First-principles data

- BePr3PTe4 (P-43m): PET-OMat-S (machine-learned potential) ΔE$_f$ -0.94 eV per atom
- Pt$_4$CuAl$_{10}$ (No. 139), -1.2% uniaxial strain parallel to [110]: PBE cell parameter a 4.158 Å, lattice constant c 29.84 Å, D$_{calc}$ 7.169 g/cm^3, ⟨d$_{NN}$⟩ 2.553 Å, shortest Pt–neighbor distance in the first coordination shell 2.562 Å, longest Pt–X distance (X = first-shell neighbor) 2.572 Å
- Al3PAs2 (I-4m2), +3.6% uniaxial strain along [001]: PBE (remark: without LO-TO splitting) highest optical phonon frequency at Γ 416 cm^-1
- TaVS$_2$Se$_2$, sheet, at the lattice parameters of TaNbS$_2$Se$_2$: PBEsol magnetic moment per atom 0.20 μ_B/atom
- Ca$_3$BiTaO$_7$ (No. 107): PET-MAD-S 1.6+D3(BJ) (machine-learned potential) volume per atom 15.8 Å3/atom
- SnHgSeTe (Pm): rVV10 shortest Te–neighbor distance in the first coordination shell 3.028 Å, longest Te–X distance (X = first-shell neighbor) 3.369 Å
- LaLuO3 (P3m1), on the lattice of YLuO3: B3LYP theoretical direct band gap 6.383 eV [measured: unstrained LaLuO3 (perovskite, Pnma): optical gap = 5.6 eV]
- thortveitite-type Mn2P2O7 (C2/m), +1% biaxial strain in the (100) plane, other dimensions held: r²SCAN largest local magnetic moment (spin contribution) 4.576 μB
- WTiO$_4$ (No. 65): LAK (remark: doubtful: it includes the strain energy of another functional's geometry) ΔE$_f$ -2.67 eV per atom
- K$_4$HgP$_2$ (No. 166): r²SCAN ΔE$_f$ -0.49 eV per atom
- VPBr (No. 187), at the lattice parameters of TaPBr: PBE+D3(BJ) average DOS within approximately ±0.2 eV of the Fermi level 0.944 states/eV per atom
- Pb$_2$TiTaO$_6$ (No. 123): PBE average DOS within approximately ±0.2 eV of the Fermi level 0.320 states/eV per atom
- CaPbTi$_2$O$_6$ (No. 99), +1.5% strain along [110], no Poisson relaxation: PBEsol theoretical E$_{gap}$ 1.62 eV
- BiSb$_3$S$_2$Te$_4$ (No. 8), +1.6% uniaxial strain parallel to [100]: PBE+D3(BJ) strain energy per atom 0.725 meV atom⁻¹, uniaxial tensile stress (negative in compression) 0.506 GPa
- TaWS$_4$ (No. 8): optB88-vdW average DOS within approximately ±0.2 eV of the Fermi level 0.400 states/eV per atom
- Cr2SeTe (Pmn21): MACE-MPA-0 (machine-learned potential) ΔE$_f$ -0.15 eV per atom